Calculated properties

elemental silicon, vacancy–lithium defect pair (Vac$_\text{Si}$–Li$_\text{i}$), charge +1, spin 1, about C3v symmetry, nucleus: Si with 3 Si at 2.35 to 2.36 Å, 3.93 Å from the atom with the most spin by HSE06 (remark: rough, as it's sensitive to the k-mesh; the isotropic part lacks core polarization) -> principal ²⁹Si hyperfine value (smallest in size) 9.63 MHz, principal ²⁹Si hyperfine value (middle in size) 9.63 MHz, principal ²⁹Si hyperfine value (largest in size) 40.3 MHz
β-trisilicon tetranitride (space group P6$_3$/m, No. 176), niobium atom occupying a silicon lattice site, charge -1, spin 1, about Cs symmetry, nucleus: Si with 4 N at 1.67 to 1.73 Å, 3.18 Å from the atom with the most spin by HSE06 (remark: the isotropic part lacks core polarization) -> principal ²⁹Si hyperfine value (smallest in size) -15.6 MHz, principal ²⁹Si hyperfine value (middle in size) -15.7 MHz, principal ²⁹Si hyperfine value (largest in size) -19.2 MHz
gallium monoarsenide, silicon–hydrogen defect pair (Si$_\text{Ga}$–H$_\text{i}$), charge +1, spin 1/2, about C3v symmetry, nucleus: Si with 1 H at 1.54 Å and 3 As at 2.36 Å, part of the defect, 3.4 Å from the atom with the most spin by HSE06 (remark: this charge is never the stable one; the isotropic part lacks core polarization) -> principal ²⁹Si hyperfine value (smallest in size) -210 MHz, principal ²⁹Si hyperfine value (middle in size) -210 MHz, principal ²⁹Si hyperfine value (largest in size) -291 MHz
zinc-blende SiGe (space group F-43m), B on Ge's site next to interstitial F, an ordered alloy, charge -1, spin 1/2, about Cs symmetry, nucleus: Si with 4 Ge at 2.38 to 2.40 Å, 5.54 Å from the atom with the most spin, mean of 2 alike by HSE06 (remark: this charge is never the stable one; probably depends on the cell's size; the isotropic part lacks core polarization) -> principal ²⁹Si hyperfine value (smallest in size) -28.3 MHz, principal ²⁹Si hyperfine value (middle in size) -28.5 MHz, principal ²⁹Si hyperfine value (largest in size) -34.8 MHz